Q: What does TM give for CuGa2PSeS (C222_1, orthorhombic)?
A: The theoretical bandgap is 0.6 eV.